DFT results

Task: estimate the DFT (r2SCAN) result for GeC7 (P-43m).
Answer: frequency of the highest optical mode at Γ in the computed cell 1234 cm-1 and mixing enthalpy (reference states: Ge and C, both in space group Fd-3m) 703.3 meV atom⁻¹

Q: What does DFT-PBEsol give for the magnesium bismuth nitride Mg₂BiN₃ (Cmc2₁, orthorhombic)?
A: The frequency of the highest optical mode at Γ in the computed cell is 620.4 cm-1.